DFT results

hcp rubidium; WC; N(E) within ~0.2 eV of EF: 0.907 states/eV per atom; mean Fermi speed: 7.150 10⁵ m/s